{"compound": "rhombohedral MnHfBr6", "space_group": "R3, no. 146", "method": "DFT-HSE06", "theoretical least direct gap [eV]": 3.85}
{"compound": "trigonal Bi2Ge2Te5", "method": "DFT-HSE06", "theoretical least direct gap [eV]": 1.03}
{"compound": "rhombohedral SrHf(BO3)2", "space_group": "R-3, no. 148", "method": "DFT-HSE06", "theoretical least direct gap [eV]": 7.15, "theoretical band gap with spin-orbit coupling [eV]": 7.03, "density [g/cm³]": 5.22, "energy above competing phases [meV/atom]": -15}
{"compound": "Cu2SiTe3", "space_group": "Cc", "method": "DFT-HSE06", "theoretical least direct gap [eV]": 0.97, "theoretical band gap with spin-orbit coupling [eV]": 0.68}
{"compound": "cubic SnSb4Se8", "space_group": "F-43m, no. 216", "method": "r2SCAN+rVV10", "theoretical least direct gap [eV]": 1.02}
{"compound": "rhombohedral Ba2PbSb2O8", "space_group": "R-3m, no. 166", "method": "DFT-r2SCAN", "theoretical least direct gap [eV]": 3.77}
{"compound": "Cs4MgBr6", "space_group": "R-3c", "method": "DFT-HSE06", "theoretical least direct gap [eV]": 5.21}
{"compound": "FeAsS", "space_group": "P21/c", "method": "r2SCANh", "theoretical least direct gap [eV]": 1.65, "theoretical band gap with spin-orbit coupling [eV]": 1.37, "density [g/cm³]": 6.41, "energy above competing phases [meV/atom]": 196, "observed": "band gap = 0.78 eV, density = 6.07 g/cm³ (arsenopyrite)"}
{"compound": "monoclinic MgMnF5", "space_group": "C2/c, no. 15", "method": "DFT-HSE06", "theoretical least direct gap [eV]": 3.08}
{"compound": "orthorhombic Ga5As3Te3", "space_group": "Pmm2, no. 25", "method": "DFT-HSE06", "theoretical least direct gap [eV]": 0.36}
{"compound": "monoclinic SrHf(AsO4)2", "space_group": "C2/m, no. 12", "method": "DFT-HSE06", "theoretical least direct gap [eV]": 5.90}
{"compound": "orthorhombic Zn2GaO2N", "space_group": "Cmc21, no. 36", "method": "DFT-HSE06", "theoretical least direct gap [eV]": 2.61, "density [g/cm³]": 5.79}